Computed values

| Compound | Symmetry | Method | Work function [eV] |
|---|---|---|---|
| TbB2C2(001) slab | P4/mbm | r²SCAN | 3.23 |
| Hf2Ti3C4(201) slab | C2/m | r²SCAN | 3.53 |